Relaxed structures from a DFT study of Ta on Hf's site near the interface of amorphous HfO2 on amorphous SiO2

They can include metastable forms and reference structures, such as a clean host or a free molecule. Learned potentials proposed many of the starting structures, and made any amorphous part.

A periodic cell (Hf39O150Si35Ta, charge -1), relaxed in HSE06:
225
Lattice="11 0 0 0 11 0 0 0 24.3671" pbc="T T T"
O 6.946 3.588 0.034
Ta 3.086 10.722 0.11
Si 7.957 2.323 0.169
Hf 7.79 7.318 0.205
O 1.181 3.44 0.589
O 7.008 1.209 0.932
Hf 4.105 7.558 0.872
O 9.255 2.758 1.08
O 1.853 7.457 1.082
Hf 10.501 4.578 1.169
O 6.044 8.062 1.17
O 1.694 0.482 1.306
O 8.911 8.627 1.361
Hf 10.912 10.597 1.412
Hf 7.274 10.058 1.507
O 8.584 5.83 1.579
O 3.468 9.43 1.739
O 4.05 0.921 1.768
O 9 0.1 1.934
Hf 2.462 2.292 1.962
O 0.555 5.712 2.381
O 4.206 3.412 2.528
O 3.633 6.696 2.637
Hf 5.662 1.903 2.657
O 0.205 8.999 2.7
O 5.834 10.757 2.922
O 0.02 1.133 3.015
O 7.331 3.009 2.974
Hf 9.175 1.832 3.12
Hf 1.645 7.495 3.11
O 9.765 4.025 3.26
Hf 7.908 4.938 3.302
Hf 9.343 8.232 3.334
O 7.529 9.067 3.313
O 1.413 3.343 3.366
Hf 3.724 10.465 3.422
O 2.593 1.052 3.829
Hf 4.086 5.098 3.753
O 6.034 5.49 3.763
O 8.122 0.553 4.343
Hf 0.374 4.909 4.329
O 2.753 8.748 4.349
O 8.382 6.657 4.396
O 10.918 7.079 4.364
O 5.336 1.645 4.597
O 2.192 5.87 4.593
Hf 6.639 10.036 4.838
Hf 1.115 1.873 4.904
O 9.977 2.243 5.172
O 9.329 9.09 5.238
O 4.655 10.134 5.178
O 3.882 3.829 5.355
O 7.678 4.399 5.524
O 6.113 8.124 5.456
O 4.473 6.233 5.61
O 0.29 0.091 5.678
O 1.265 3.765 5.808
Hf 6.548 6.191 5.778
Hf 9.198 0.276 6.033
O 10.198 5.257 6.036
Hf 9.821 7.268 6.138
Hf 4.069 8.33 6.064
Hf 4.439 2.124 6.3
O 2.426 1.562 6.583
Hf 9.14 3.548 6.598
Hf 2.72 5.085 6.574
O 7.299 10.59 6.671
O 8.371 1.773 7.135
O 8.085 6.791 7.094
O 0.434 7.985 7.119
Hf 0.802 10.019 7.23
O 2.753 9.652 7.329
O 3.101 6.977 7.4
O 4.889 0.492 7.514
O 5.899 2.816 7.57
O 9.789 10.281 7.748
O 3.407 3.628 7.942
O 5.048 8.676 7.858
O 10.998 3.002 8.027
O 1.248 5.449 8.047
O 5.859 5.727 8.034
Hf 6.769 0.918 8.197
Hf 1.833 2.191 8.449
O 8.809 4.19 8.509
O 0.877 0.414 8.681
Hf 1.666 7.365 8.764
Hf 7.813 5.988 8.947
Hf 4.017 10.275 8.906
Hf 5.118 3.947 9.198
Hf 10.834 4.581 9.263
O 9.788 6.422 9.333
Hf 4.91 7.322 9.311
O 3.318 1.211 9.48
O 8.431 1.072 9.624
O 3.19 8.421 9.646
O 0.424 8.896 9.562
O 6.094 10.378 9.561
Hf 10.09 10.767 9.717
O 6.934 7.537 9.812
O 3.824 5.725 9.89
O 5.972 2.149 10.021
O 6.868 4.577 10.166
O 1.4 3.495 10.277
Hf 7.988 2.87 10.535
O 1.101 6.245 10.509
O 9.066 9.217 10.63
O 9.853 3.641 10.904
Hf 10.437 7.649 10.906
O 4.006 3.582 10.976
Hf 7.059 9.306 10.967
O 10.823 0.858 11.141
O 3.897 10.529 11.243
Hf 4.21 1.611 11.349
O 5.132 8.284 11.281
Hf 2.619 5.017 11.415
Hf 0.299 2.564 11.886
O 9.05 6.611 11.98
O 7.354 10.845 12.129
Si 4.199 9.264 12.192
O 2.397 1.853 12.333
O 7.851 2.396 12.398
O 0.378 7.985 12.577
O 5.443 1.507 12.873
Si 7.01 1.146 13.006
O 1.033 4.324 12.954
O 3.522 5.853 12.972
O 7.296 8.182 12.974
O 2.966 8.665 13.043
Si 8.451 7.072 13.376
O 5.243 9.712 13.386
Si 1.885 1.417 13.84
O 0.357 1.887 13.777
O 2.024 10.848 14.009
Si 0.093 7.657 14.117
Si 6.193 8.648 14.129
O 9.664 4.166 14.306
O 7.77 5.91 14.259
Si 4.35 6.021 14.339
O 9.497 7.864 14.333
Si 0.262 4.582 14.399
O 5.38 7.291 14.381
Si 2.359 9.346 14.396
O 7.483 0.881 14.53
O 5.115 4.61 14.6
O 0.438 6.168 14.587
O 2.828 2.171 14.892
O 1.028 8.649 14.968
Si 8.455 4.788 15.212
O 7.081 9.359 15.277
O 3.442 9.329 15.591
O 3.488 6.288 15.702
Si 7.673 10.839 15.724
O 7.255 3.849 15.803
O 0.759 3.936 15.791
Si 5.631 3.935 15.985
O 4.956 2.489 16.294
O 9.195 10.922 16.302
Si 3.407 2.029 16.39
O 9.22 5.454 16.47
O 0.286 1.506 16.813
O 3.102 0.544 16.915
O 6.765 0.274 16.971
Si 0.898 3.002 17.096
Si 3.356 9.972 17.071
O 5.076 4.861 17.21
Si 4.206 6.239 17.163
O 2.498 2.951 17.365
O 5.313 7.392 17.405
Si 10.02 0.715 17.463
O 4.733 9.868 17.828
Si 8.96 5.774 18.027
O 2.326 9.11 17.964
O 7.618 6.594 18.138
O 9.154 1.869 18.234
Si 6.172 10.407 18.175
O 3.083 6.524 18.287
O 0.155 3.529 18.443
O 7.027 9.074 18.51
O 10.174 6.622 18.639
Si 6.445 7.562 18.552
O 10.477 10.686 18.624
O 8.718 4.396 18.82
Si 2.602 7.905 19.027
Si 9.697 3.154 19.075
O 6.067 0.356 19.442
O 1.267 7.585 19.807
O 5.92 7.15 20.024
Si 10.712 7.312 19.993
O 3.681 8.406 20.125
Si 10.014 10.327 20.145
O 9.984 8.724 20.283
O 8.519 10.87 20.393
Si 7.096 0.569 20.644
O 9.701 2.917 20.686
O 7.244 2.156 20.782
Si 4.734 7.592 21.045
O 0.011 0.034 21.198
O 10.517 6.313 21.243
Si 8.387 2.884 21.646
O 3.961 6.308 21.64
O 6.415 10.979 21.949
O 7.809 4.333 22.042
O 5.402 8.532 22.183
Si 0.573 0.537 22.633
O 0.848 2.159 22.614
O 5.151 4.179 22.563
O 2.531 4.232 22.698
Si 3.871 5.161 22.793
Si 10.445 6.723 22.813
O 2.071 10.919 22.869
O 8.548 2.036 23.038
Si 5.997 9.826 22.956
Si 6.615 4.557 23.129
O 9.055 7.437 23.097
O 0.672 7.755 23.091
Si 1.911 2.978 23.515
O 6.623 6.059 23.613
O 3.103 8.712 23.745
O 10.546 5.428 23.793
O 10.62 0.114 23.856
O 7.282 9.424 23.865
O 4.942 10.517 23.97
O 3.04 2.028 24.2
O 3.93 5.876 24.223
Si 1.505 8.522 24.252

A periodic cell (Hf39O150Si35Ta, charge -1), relaxed in HSE06:
225
Lattice="11 0 0 0 11 0 0 0 24.3671" pbc="T T T"
O 7.01 3.69 0.03
Si 8.045 2.446 0.191
Hf 7.805 7.362 0.279
O 0.619 8.964 0.522
O 1.109 3.477 0.574
O 7.138 1.3 0.953
O 9.315 2.919 1.098
Hf 4.091 7.65 1.088
Hf 10.541 4.803 1.21
O 2.012 0.206 1.418
O 6.008 7.798 1.352
O 8.838 8.681 1.504
Hf 0.039 10.6 1.544
O 4.215 1.182 1.557
O 8.614 5.888 1.573
Hf 7.438 10.221 1.623
O 9.158 0.197 2.023
Hf 2.399 2.319 1.988
O 0.594 5.964 2.391
O 3.322 6.477 2.544
O 2.965 8.831 2.475
O 4.233 3.424 2.607
Hf 5.733 2.014 2.748
O 0.259 1.44 2.808
O 5.843 10.884 2.792
Hf 3.713 10.598 2.909
O 7.407 3.078 2.982
O 0.15 9.128 3.023
Hf 9.3 1.984 3.114
O 9.809 4.19 3.246
Hf 7.88 5.023 3.328
O 1.583 3.555 3.385
Hf 1.627 7.655 3.48
Hf 9.318 8.3 3.47
O 7.552 9.295 3.475
O 2.73 1.182 3.745
O 5.976 5.531 3.725
Hf 4.008 5.097 3.794
O 8.168 0.71 4.306
Hf 0.385 4.969 4.401
O 8.263 6.745 4.428
O 10.796 7.036 4.473
O 5.479 1.527 4.701
O 2.167 5.939 4.746
O 4.398 9.953 4.757
Hf 6.421 10.257 4.831
Hf 1.234 1.974 4.896
O 10.073 2.388 5.088
O 2.095 8.646 5.184
O 3.938 3.843 5.406
O 9.464 9.091 5.351
O 0.305 0.204 5.455
O 7.658 4.451 5.475
O 6.088 8.276 5.507
O 4.455 6.327 5.601
Hf 6.521 6.343 5.732
O 1.302 3.809 5.847
Hf 9.234 0.259 5.971
O 10.191 5.252 6.12
Hf 4.016 8.393 6.149
Hf 9.807 7.261 6.286
Hf 4.484 2.139 6.367
O 2.481 1.569 6.534
Hf 9.082 3.559 6.557
O 7.315 10.609 6.606
Hf 2.763 5.09 6.673
Hf 0.974 9.845 6.745
O 8.444 1.74 7.094
O 8.025 6.789 7.127
O 0.425 7.918 7.26
O 2.834 9.672 7.401
O 4.926 0.437 7.461
O 5.966 2.781 7.622
O 3.189 6.949 7.55
O 9.942 10.203 7.591
O 5.072 8.677 7.9
O 0.034 2.945 8.031
O 3.443 3.56 7.965
O 1.285 5.442 8.092
O 5.824 5.682 8.097
Hf 6.828 0.883 8.187
O 1.009 0.226 8.367
Hf 1.807 2.043 8.456
O 8.812 4.147 8.477
Hf 1.687 7.363 8.863
Hf 7.788 5.925 8.973
Hf 4.044 10.27 8.967
Hf 10.85 4.531 9.232
Hf 5.126 3.915 9.251
O 9.775 6.377 9.323
Hf 4.898 7.292 9.321
O 3.356 1.187 9.506
Hf 10.287 10.614 9.523
O 8.465 1.003 9.578
O 6.135 10.37 9.554
O 3.209 8.441 9.712
O 0.458 8.854 9.708
O 6.932 7.485 9.831
O 3.812 5.704 9.946
O 5.985 2.097 10.057
O 6.901 4.504 10.192
O 1.433 3.49 10.269
Hf 8.02 2.772 10.518
O 9.081 9.191 10.549
O 1.087 6.227 10.56
O 0.072 0.915 10.764
O 9.867 3.593 10.875
Hf 10.395 7.597 10.931
Hf 7.1 9.284 10.937
O 4.035 3.557 11.022
O 5.163 8.274 11.297
O 3.938 10.521 11.28
Hf 4.262 1.592 11.39
Hf 2.61 4.975 11.433
Hf 0.324 2.509 11.81
O 9.02 6.567 12.019
Si 4.216 9.233 12.208
O 7.348 10.767 12.176
O 2.427 1.824 12.335
O 7.943 2.289 12.389
O 0.305 8.036 12.597
O 5.5 1.503 12.915
O 1.021 4.256 12.938
Si 7.056 1.091 13.033
O 3.504 5.821 12.996
O 7.282 8.154 13.007
O 2.961 8.615 13.024
Si 8.418 7.033 13.41
O 5.213 9.683 13.441
O 0.32 1.766 13.676
Si 1.862 1.358 13.807
O 2.026 10.793 13.989
Si 0.051 7.648 14.124
Si 6.18 8.62 14.157
O 9.653 4.115 14.3
O 7.739 5.854 14.272
Si 0.244 4.559 14.361
Si 4.342 5.985 14.35
O 5.37 7.257 14.415
O 9.459 7.817 14.387
Si 2.345 9.29 14.375
O 0.416 6.145 14.52
O 7.528 0.838 14.566
O 5.108 4.571 14.602
O 2.762 2.122 14.892
O 1.016 8.608 14.98
Si 8.438 4.726 15.201
O 7.062 9.329 15.32
O 3.419 9.277 15.58
O 3.469 6.228 15.714
O 7.243 3.784 15.801
O 0.774 3.96 15.764
Si 7.688 10.795 15.763
Si 5.618 3.876 15.975
O 4.927 2.431 16.269
O 9.218 10.844 16.343
Si 3.374 1.98 16.373
O 9.209 5.404 16.451
O 0.29 1.541 16.696
O 3.061 0.499 16.917
O 6.793 0.254 17.021
Si 0.904 3.016 17.056
Si 3.327 9.925 17.051
O 5.074 4.8 17.213
Si 4.189 6.169 17.167
Si 10.083 0.723 17.407
O 2.496 2.932 17.352
O 5.273 7.344 17.416
O 4.717 9.836 17.787
Si 8.936 5.746 17.995
O 2.316 9.044 17.953
O 9.181 1.879 18.134
O 7.584 6.548 18.107
Si 6.145 10.362 18.177
O 3.074 6.447 18.303
O 0.161 3.514 18.423
Si 6.42 7.518 18.537
O 6.998 9.025 18.5
O 10.139 6.614 18.599
O 10.733 10.797 18.583
O 8.707 4.378 18.805
Si 9.69 3.135 19.025
Si 2.586 7.838 19.011
O 5.991 0.248 19.502
O 1.247 7.5 19.784
Si 10.674 7.317 19.943
O 8.596 10.974 19.909
O 5.918 7.12 20.025
Si 10.077 10.377 20.011
O 3.657 8.373 20.113
O 10.022 8.782 20.154
Si 7.201 0.431 20.533
O 9.621 2.866 20.635
O 7.18 1.982 20.907
Si 4.72 7.559 21.022
O 10.349 6.4 21.231
O 10.821 0.041 21.291
Si 8.327 2.852 21.625
O 3.926 6.29 21.608
O 7.042 10.465 21.781
O 7.668 4.287 21.925
O 5.34 8.485 22.204
O 0.953 2.089 22.538
Si 0.422 0.552 22.698
O 2.474 4.309 22.739
O 0.919 7.793 22.666
O 5.077 4.27 22.757
Si 10.524 6.877 22.783
Si 6.112 9.754 22.84
Si 3.798 5.27 22.863
O 1.748 10.51 22.961
O 8.622 2.133 23.058
Si 6.611 4.623 23.119
O 9.226 7.663 23.271
O 5.017 10.836 23.342
Si 1.833 3.05 23.51
O 6.753 6.152 23.491
Si 1.53 8.936 23.61
O 10.705 5.626 23.803
O 10.606 0.358 24.042
O 3.106 8.902 24.061
O 7.082 9.39 24.08
O 2.956 2.087 24.188
O 3.773 6.126 24.212
Ta 3.45 0.056 24.326

A periodic cell (Hf39O150Si35Ta, charge -2, net moment 1 μB), relaxed in HSE06:
225
Lattice="11 0 0 0 11 0 0 0 24.3671" pbc="T T T"
O 7.159 3.952 0.061
Ta 3.695 10.883 0.074
Si 8.031 2.528 0.167
O 1.255 3.391 0.549
O 0.593 8.996 0.461
O 7.059 1.409 0.873
O 9.374 2.931 0.982
O 8.876 5.991 1.112
Hf 10.66 4.826 1.156
Hf 4.33 7.568 1.228
O 4.992 9.613 1.378
O 2.067 0.098 1.504
O 6.288 6.852 1.453
O 8.748 8.756 1.459
Hf 0.024 10.62 1.537
O 4.292 1.064 1.61
Hf 7.334 10.33 1.606
O 9.123 0.291 1.954
Hf 2.388 2.183 1.981
Hf 7.423 5.314 2.416
O 0.629 6.012 2.413
O 4.143 3.362 2.475
O 3.355 6.467 2.562
O 2.948 8.788 2.58
O 0.309 1.5 2.757
O 7.402 3.244 2.809
Hf 5.745 2.136 2.855
O 5.997 0.122 3.047
O 9.777 4.314 3.015
O 0.06 9.082 3.002
Hf 3.785 10.515 2.999
Hf 9.347 2.155 3.05
O 1.714 3.599 3.406
Hf 9.236 8.234 3.422
O 7.512 9.314 3.426
Hf 1.572 7.636 3.497
O 5.776 5.236 3.65
Hf 3.736 4.923 3.744
O 2.785 1.167 3.805
O 8.006 6.554 3.891
O 8.383 0.855 4.344
Hf 0.214 4.91 4.412
O 10.641 7.006 4.532
O 5.547 1.79 4.81
O 2.043 5.937 4.76
O 4.432 10.002 4.84
Hf 1.29 2.045 4.93
O 10.219 2.793 4.929
Hf 6.448 10.172 4.884
O 2.076 8.666 5.208
O 9.31 8.995 5.339
O 3.857 3.835 5.443
Hf 6.515 6.191 5.387
O 6.059 8.223 5.402
O 0.295 0.289 5.517
O 4.429 6.288 5.571
O 1.299 3.849 5.894
O 7.405 4.427 5.882
Hf 9.258 0.113 5.973
O 10.115 5.278 6.192
Hf 4.056 8.337 6.163
Hf 4.51 2.196 6.437
Hf 9.859 7.291 6.442
Hf 9.002 3.565 6.545
O 2.5 1.595 6.58
O 7.351 10.549 6.64
Hf 2.741 5.13 6.68
Hf 1.092 9.861 6.745
O 7.943 6.809 6.972
O 8.56 1.671 7.05
O 0.533 7.949 7.325
O 2.956 9.78 7.319
O 5.005 0.458 7.44
O 3.183 6.992 7.571
O 10.024 10.097 7.607
O 6.034 2.75 7.721
O 5.113 8.662 7.896
O 3.472 3.609 8.001
O 0.057 2.924 8.088
O 1.277 5.451 8.118
Hf 6.911 0.859 8.176
O 5.641 5.654 8.326
O 1.081 0.203 8.435
Hf 1.821 2.071 8.482
O 8.815 4.136 8.49
Hf 7.699 5.918 8.819
Hf 4.089 10.343 8.934
Hf 1.749 7.312 9.008
Hf 10.813 4.551 9.22
O 9.687 6.442 9.18
Hf 5.175 3.839 9.265
Hf 4.858 7.333 9.346
O 3.428 1.265 9.514
O 6.178 10.37 9.525
Hf 10.36 10.56 9.542
O 8.491 1.013 9.571
O 3.206 8.612 9.669
O 6.929 7.468 9.813
O 0.47 8.799 9.807
O 3.402 6.056 10.053
O 6.003 2.085 10.167
O 6.944 4.483 10.176
O 1.426 3.477 10.298
Hf 8.04 2.774 10.529
O 9.068 9.194 10.543
O 0.856 6.113 10.581
O 0.05 0.881 10.823
O 9.867 3.614 10.891
Hf 10.294 7.529 10.908
Hf 7.098 9.279 10.919
O 4.038 3.678 11.005
O 5.157 8.315 11.3
O 3.998 10.608 11.302
Hf 4.277 1.668 11.425
Hf 2.512 4.994 11.473
Hf 0.301 2.51 11.81
O 8.934 6.54 12.033
Si 4.222 9.295 12.201
O 7.297 10.764 12.172
O 2.423 1.878 12.351
O 7.979 2.267 12.407
O 0.283 7.904 12.569
Si 7.054 1.093 13.039
O 5.507 1.555 12.96
O 0.966 4.262 12.973
O 3.436 5.824 13.046
O 7.256 8.167 13.038
O 2.936 8.671 12.964
Si 8.377 7.033 13.431
O 5.189 9.703 13.469
O 0.307 1.779 13.693
Si 1.852 1.39 13.812
O 2.024 10.827 13.996
Si 0.042 7.603 14.111
Si 6.146 8.629 14.177
O 9.603 4.122 14.314
O 7.696 5.874 14.322
Si 2.331 9.31 14.335
Si 0.199 4.541 14.398
Si 4.302 5.993 14.373
O 5.329 7.267 14.423
O 9.451 7.804 14.38
O 7.524 0.817 14.573
O 5.082 4.584 14.624
O 0.393 6.121 14.611
O 2.748 2.158 14.899
O 1.005 8.611 14.919
Si 8.402 4.732 15.226
O 7.021 9.328 15.355
O 3.417 9.274 15.533
O 3.445 6.232 15.746
O 7.215 3.781 15.822
O 0.706 3.879 15.784
Si 7.673 10.788 15.781
Si 5.593 3.885 15.992
O 4.912 2.438 16.285
Si 3.362 1.987 16.375
O 9.205 10.816 16.357
O 9.182 5.386 16.48
O 0.275 1.456 16.802
O 3.067 0.495 16.881
Si 3.359 9.927 17.001
O 6.819 0.276 17.061
Si 0.872 2.957 17.084
O 5.052 4.799 17.237
Si 4.173 6.172 17.192
O 2.469 2.907 17.37
O 5.259 7.345 17.433
Si 10.026 0.665 17.476
O 4.751 9.852 17.734
O 2.343 9.057 17.896
Si 8.907 5.72 18.024
O 7.552 6.516 18.136
O 9.136 1.831 18.199
Si 6.164 10.364 18.201
O 3.052 6.45 18.32
O 0.134 3.487 18.435
O 7.017 9.019 18.491
O 10.107 6.6 18.612
Si 6.412 7.521 18.553
O 10.54 10.715 18.688
O 8.691 4.348 18.831
Si 2.585 7.873 18.98
Si 9.676 3.105 19.051
O 5.98 0.203 19.546
O 1.209 7.623 19.699
Si 10.674 7.31 19.936
O 5.904 7.149 20.038
O 3.645 8.395 20.082
Si 9.986 10.313 20.166
O 9.933 8.71 20.252
O 8.49 10.861 20.316
Si 7.067 0.507 20.685
O 7.19 2.106 20.747
O 9.671 2.845 20.658
Si 4.708 7.619 21.032
O 10.552 6.327 21.203
O 10.897 10.969 21.333
Si 8.329 2.881 21.58
O 3.939 6.327 21.622
O 7.775 4.353 21.88
O 5.298 8.617 22.14
O 6.579 10.943 22.079
O 1.096 2.062 22.467
O 1.168 7.782 22.639
Si 0.57 0.529 22.695
Si 10.803 6.84 22.73
O 2.66 4.239 22.794
O 5.217 4.365 22.764
Si 3.896 5.31 22.887
O 8.499 2.147 23.015
Si 5.731 9.943 23.029
O 1.881 10.482 22.955
Si 6.743 4.793 23.052
O 6.886 6.356 23.2
O 9.524 7.708 23.157
Si 1.996 2.947 23.497
Si 1.625 8.949 23.643
O 0.006 5.606 23.727
O 10.741 0.431 24.043
O 3.051 1.866 24.12
O 6.961 9.371 24.065
O 3.881 6.194 24.22
O 3.164 8.892 24.211
Hf 8.002 7.533 24.356

A periodic cell (Hf39O150Si35Ta, charge -2, net moment 1 μB), relaxed in HSE06:
225
Lattice="11 0 0 0 11 0 0 0 24.3671" pbc="T T T"
O 6.973 3.627 0.009
Ta 3.084 10.724 0.141
Si 7.965 2.35 0.158
Hf 7.859 7.33 0.181
O 1.108 3.433 0.629
O 7.035 1.221 0.914
Hf 4.135 7.605 0.899
Hf 10.854 10.23 1.011
O 9.254 2.797 1.07
O 1.918 7.382 1.076
Hf 10.467 4.606 1.181
O 6.126 8.053 1.169
O 1.494 0.341 1.302
O 9.004 8.678 1.327
Hf 7.305 10.086 1.48
O 8.578 5.842 1.569
O 3.942 0.887 1.84
O 3.423 9.386 1.825
O 9.14 0.118 1.88
Hf 2.243 2.157 2.038
O 0.514 5.776 2.391
O 4.235 3.375 2.476
Hf 5.64 1.918 2.633
O 3.666 6.691 2.666
O 0.241 8.975 2.69
O 5.852 10.77 2.901
O 0.225 1.697 3.02
O 7.374 2.965 2.968
Hf 9.262 1.848 3.053
Hf 1.691 7.535 3.094
O 9.778 4.077 3.277
Hf 7.871 4.924 3.292
Hf 9.391 8.247 3.331
O 7.579 9.095 3.264
O 1.768 3.597 3.465
Hf 3.713 10.473 3.46
Hf 3.955 4.99 3.696
O 5.971 5.397 3.76
O 2.554 1.027 3.919
O 8.199 0.547 4.3
Hf 0.381 4.998 4.336
O 8.359 6.661 4.361
O 10.918 7.118 4.404
O 2.748 8.774 4.418
O 5.332 1.669 4.584
O 2.182 5.96 4.652
Hf 6.68 10.045 4.8
Hf 1.119 2.001 4.941
O 9.97 2.281 5.217
O 9.315 9.103 5.235
O 4.7 10.148 5.186
O 3.9 3.87 5.417
O 6.133 8.139 5.421
O 7.665 4.406 5.505
O 0.282 0.159 5.623
O 4.459 6.276 5.629
Hf 6.508 6.195 5.71
O 1.241 3.844 5.861
Hf 9.192 0.346 6.029
O 10.179 5.298 6.05
Hf 4.083 8.347 6.058
Hf 9.794 7.301 6.155
Hf 4.445 2.133 6.29
O 2.434 1.601 6.612
Hf 9.121 3.592 6.584
Hf 2.733 5.142 6.595
O 7.298 10.636 6.645
O 8.352 1.816 7.15
O 8.045 6.782 7.078
O 0.419 8.034 7.134
Hf 0.815 10.072 7.149
O 2.752 9.668 7.33
O 4.882 0.511 7.522
O 3.138 7.006 7.471
O 5.883 2.832 7.582
O 9.809 10.304 7.72
O 5.055 8.713 7.864
O 3.383 3.67 7.989
O 0.004 3.022 8.059
O 1.231 5.507 8.061
O 5.82 5.727 8.07
Hf 6.762 0.935 8.195
Hf 1.836 2.218 8.463
O 8.808 4.211 8.514
O 0.892 0.416 8.644
Hf 1.644 7.416 8.771
Hf 7.783 5.995 8.934
Hf 4.004 10.293 8.905
Hf 5.104 3.962 9.211
Hf 10.825 4.613 9.265
O 9.758 6.449 9.341
Hf 4.884 7.337 9.293
O 3.312 1.227 9.496
O 8.425 1.069 9.624
O 0.403 8.922 9.614
O 6.087 10.399 9.568
O 3.176 8.459 9.664
Hf 10.111 10.756 9.691
O 6.913 7.548 9.807
O 3.813 5.75 9.931
O 5.963 2.159 10.033
O 6.869 4.578 10.175
O 1.394 3.532 10.3
Hf 7.987 2.871 10.528
O 1.08 6.277 10.521
O 9.047 9.232 10.628
O 9.843 3.658 10.911
Hf 10.412 7.658 10.921
O 3.994 3.595 10.998
Hf 7.042 9.316 10.957
O 10.838 0.883 11.098
O 5.12 8.296 11.288
O 3.887 10.546 11.261
Hf 4.204 1.626 11.354
Hf 2.606 5.038 11.414
Hf 0.289 2.578 11.879
O 9.033 6.614 12.003
Si 4.182 9.271 12.195
O 7.326 10.835 12.155
O 2.384 1.848 12.339
O 7.851 2.385 12.394
O 0.348 7.994 12.602
O 5.43 1.527 12.884
Si 6.992 1.151 13.009
O 1.016 4.326 12.968
O 3.5 5.861 12.989
O 7.274 8.182 12.99
O 2.946 8.666 13.045
Si 8.428 7.075 13.393
O 5.21 9.713 13.407
Si 1.861 1.405 13.836
O 0.336 1.881 13.769
O 1.988 10.836 14.021
Si 0.067 7.654 14.137
Si 6.168 8.65 14.136
O 9.646 4.152 14.31
O 7.75 5.904 14.27
Si 4.332 6.019 14.348
Si 0.242 4.577 14.404
O 5.362 7.29 14.403
O 9.471 7.863 14.362
Si 2.34 9.336 14.403
O 7.433 0.9 14.547
O 5.099 4.606 14.603
O 0.405 6.163 14.605
O 2.808 2.143 14.898
O 1.017 8.633 14.989
Si 8.437 4.775 15.211
O 7.052 9.368 15.285
O 3.427 9.321 15.598
O 3.464 6.27 15.711
Si 7.652 10.845 15.723
O 7.237 3.835 15.802
O 0.747 3.924 15.793
Si 5.615 3.919 15.981
O 9.191 10.938 16.245
O 4.946 2.468 16.285
Si 3.399 2.003 16.389
O 9.206 5.434 16.469
O 0.291 1.488 16.808
O 3.1 0.524 16.935
O 6.791 0.258 17.014
Si 0.898 2.986 17.091
Si 3.358 9.95 17.085
O 5.057 4.837 17.212
Si 4.182 6.212 17.17
Si 10.006 0.703 17.43
O 2.497 2.936 17.361
O 5.277 7.376 17.412
O 4.744 9.86 17.83
Si 8.934 5.76 18.022
O 2.335 9.079 17.979
O 7.551 6.513 18.124
O 9.158 1.861 18.215
Si 6.193 10.364 18.196
O 3.066 6.484 18.301
O 0.166 3.511 18.442
O 7.037 9.016 18.494
O 10.113 6.673 18.603
Si 6.417 7.519 18.555
O 10.409 10.628 18.563
O 8.738 4.384 18.828
Si 2.589 7.867 19.043
Si 9.708 3.134 19.07
O 6.102 0.263 19.497
O 1.245 7.519 19.792
O 5.895 7.125 20.028
Si 10.681 7.293 19.982
O 3.66 8.377 20.141
Si 10.051 10.327 20.126
O 10.025 8.729 20.314
O 8.565 10.852 20.477
Si 7.117 0.518 20.705
O 9.712 2.877 20.674
O 7.254 2.111 20.782
O 0.16 0.086 21.022
Si 4.722 7.577 21.069
O 10.416 6.246 21.175
Si 8.397 2.858 21.633
O 3.95 6.3 21.67
O 7.814 4.312 21.981
O 6.4 10.978 22.016
O 5.42 8.528 22.174
Si 0.671 0.546 22.503
O 0.889 2.177 22.587
O 5.175 4.2 22.564
O 2.559 4.236 22.809
Si 3.895 5.173 22.849
Si 10.51 6.587 22.77
O 2.144 10.937 22.83
O 8.558 2.039 23.035
O 0.924 7.351 22.973
Si 6.022 9.784 23.009
Si 6.652 4.583 23.089
O 9.254 7.48 23.173
O 6.736 6.104 23.503
O 10.602 0.044 23.588
Si 1.886 2.98 23.583
O 10.454 5.267 23.719
O 3.078 8.698 23.769
O 7.375 9.396 23.832
O 5.034 10.359 24.134
Si 1.462 8.345 24.174
O 2.949 1.994 24.306
O 4.047 5.902 24.258
